Simulation summary

* MnP-type tungsten phosphide, +1% uniaxial strain along [100], other dimensions held: r2SCAN N(E) within ~0.2 eV of EF 0.386 states/eV per atom
* cubic CdAg2 in #227: revPBE N(E) within ~0.2 eV of EF 0.323 states/eV per atom
* hexagonal BaPt5 in #191, +0.75% biaxial strain in the (0001) plane: PBE N(E) within ~0.2 eV of EF 0.666 states/eV per atom, elastic strain energy 1.189 meV per atom, average in-plane normal stress (+ tensile, − compressive) 1.441 GPa
* orthorhombic RuIrPtNi in #47: rSCAN N(E) within ~0.2 eV of EF 1.472 states/eV per atom, mean magnitude of the group velocity on the Fermi surface 3.218 10⁵ m/s
* tetragonal Ti4CAs in #119: r2SCAN N(E) within ~0.2 eV of EF 0.855 states/eV per atom
* rhombohedral ZnAl in #166, +3% biaxial strain in the (0001) plane: PBE+D3 N(E) within ~0.2 eV of EF 0.303 states/eV per atom, mean magnitude of the group velocity on the Fermi surface 14.38 10⁵ m/s, elastic strain energy 10.75 meV per atom, average in-plane normal stress (+ tensile, − compressive) 3.246 GPa
* WCoPtNi in Pmmm, +1.6% biaxial strain in the (001) plane, other dimensions held: PBEsol N(E) within ~0.2 eV of EF 1.376 states/eV per atom, mean magnitude of the group velocity on the Fermi surface 2.149 10⁵ m/s, elastic strain energy 12.54 meV per atom, average in-plane normal stress (+ tensile, − compressive) 9.591 GPa
* trigonal EuMg2Sb2 in #164: WC (remark: doubtful) N(E) within ~0.2 eV of EF 0.339 states/eV per atom, spin polarisation of the electronic states near the Fermi level 89.35 %
* rock-salt hafnium nitride in #225: LDA N(E) within ~0.2 eV of EF 0.296 states/eV per atom, mean magnitude of the group velocity on the Fermi surface 11.16 10⁵ m/s
* monoclinic PbHfH6 in #12: r2SCAN N(E) within ~0.2 eV of EF 0.069 states/eV per atom
* Se in C2/m, at 1.5 GPa: PBEsol+D3(BJ) (remark: doubtful) N(E) within ~0.2 eV of EF 0.143 states/eV per atom
* orthorhombic TaNb2N3 in #71, at 4 GPa: r2SCAN+rVV10 N(E) within ~0.2 eV of EF 0.435 states/eV per atom
* rhombohedral TaNbAs2 in #166: optB86b-vdW N(E) within ~0.2 eV of EF 0.879 states/eV per atom, mean magnitude of the group velocity on the Fermi surface 4.785 10⁵ m/s
* orthorhombic TaW4Mo3 in #65, -1% uniaxial strain along [010]: r2SCAN N(E) within ~0.2 eV of EF 0.417 states/eV per atom, elastic strain energy 1.849 meV per atom, uniaxial stress σ (positive in tension) -3.553 GPa
* FeSe in P4/nmm: revTPSS (remark: doubtful) N(E) within ~0.2 eV of EF 0.763 states/eV per atom, mean magnitude of the group velocity on the Fermi surface 2.358 10⁵ m/s
* hexagonal HfZrN2 in #187, +3.6% uniaxial strain along [0001]: PBE N(E) within ~0.2 eV of EF 0.332 states/eV per atom, elastic strain energy 22.44 meV per atom, uniaxial stress σ (positive in tension) 16.40 GPa
* rhombohedral Zr3O in #167: LDA N(E) within ~0.2 eV of EF 0.463 states/eV per atom
* tetragonal Ga3Al in #139, at 8 GPa: PBEsol N(E) within ~0.2 eV of EF 0.393 states/eV per atom, mean magnitude of the group velocity on the Fermi surface 14.66 10⁵ m/s
* orthorhombic HfZrW2Mo2 in #44, at 6 GPa: TPSS N(E) within ~0.2 eV of EF 0.474 states/eV per atom
* monoclinic Ni4SiGe3 in #6, +3.6% shear strain between [001] and [010]: WC N(E) within ~0.2 eV of EF 0.301 states/eV per atom
* orthorhombic Fe2CoNi in #47: TPSS N(E) within ~0.2 eV of EF 0.934 states/eV per atom, mean magnitude of the group velocity on the Fermi surface 3.163 10⁵ m/s, spin polarisation of the electronic states near the Fermi level -55.00 %, maximum site-projected spin moment 2.547 μB
* Fe2Ru3Ni3 in Pmmm, +2.4% uniaxial strain along [010], other dimensions held: r2SCAN N(E) within ~0.2 eV of EF 0.808 states/eV per atom, spin polarisation of the electronic states near the Fermi level -5.93 %, maximum site-projected spin moment 2.945 μB
* orthorhombic Mn2CrCo in #25: WC N(E) within ~0.2 eV of EF 1.215 states/eV per atom, mean magnitude of the group velocity on the Fermi surface 2.665 10⁵ m/s
* tetragonal CaPd2As2 in #139: PBE N(E) within ~0.2 eV of EF 0.385 states/eV per atom